DFT results

Ge5Si3C6 (space group Cm), As substituting for Si (site 3 of 3), 1 in 9
functional: MACE-MPA-0 (machine-learned potential)
substitution energy: 0.38 eV

famatinite-type Cu<sub>3</sub>AsSe<sub>4</sub>, S-for-Se substitution (S<sub>Se</sub>), substitution level 1/16
functional: BEEF-vdW
remark: doubtful: it includes the strain energy of another functional's geometry
substitution energy: -0.17 eV

α-AlF<sub>3</sub> (space group #167), Cl-for-F substitution (Cl<sub>F</sub>), substitution level 1/24
functional: r2SCAN
substitution energy: 4.11 eV

orthorhombic In<sub>8</sub>PAs<sub>7</sub> (space group #25), Se-for-As substitution (Se<sub>As</sub>) (site 5 of 5), substitution level 1/14
functional: HSE06
remark: doubtful: it includes the strain energy of another functional's geometry
substitution energy: 0.23 eV

monoclinic LaSe<sub>2</sub> (space group #12), S-for-Se substitution (S<sub>Se</sub>) (next to 4 La and 1 Se), substitution level 1/16
functional: HSE06
remark: doubtful: it includes the strain energy of another functional's geometry
substitution energy: -0.16 eV

KYTe2 (space group R-3m), Sb substituting for Te, 1 in 14
functional: HSE06
substitution energy: 2.74 eV

SnGe11 (space group Pm), P substituting for Ge (site 1 of 11), 1 in 44
functional: HSE06
remark: doubtful: it includes the strain energy of another functional's geometry
substitution energy: 0.67 eV

tetragonal Mg<sub>4</sub>PbP<sub>2</sub>As<sub>2</sub> (space group #123), Ge-for-As substitution (Ge<sub>As</sub>) (4-fold site), substitution level 1/8
functional: PBEsol
substitution energy: -0.02 eV

tetragonal CuIn<sub>2</sub>AsSe<sub>2</sub> (space group #119), Br-for-Se substitution (Br<sub>Se</sub>), substitution level 1/10
functional: HSE06
remark: doubtful: it includes the strain energy of another functional's geometry
substitution energy: 0.91 eV

BeAg2SiS4 (space group I-4), In substituting for Si, 1 in 5
functional: r2SCAN
substitution energy: 1.33 eV

orthorhombic Nb<sub>8</sub>As<sub>3</sub>P<sub>5</sub> (space group #38), Si-for-P substitution (Si<sub>P</sub>) (site 4 of 4), substitution level 1/10
functional: mBEEF
remark: doubtful: it includes the strain energy of another functional's geometry
substitution energy: 1.62 eV

tetragonal AgGa<sub>2</sub>Se<sub>4</sub> (space group #82), Ge-for-Ga substitution (Ge<sub>Ga</sub>) (site 1 of 2), substitution level 1/10
functional: vdW-DF3-opt2
remark: doubtful: it includes the strain energy of another functional's geometry
substitution energy: 0.16 eV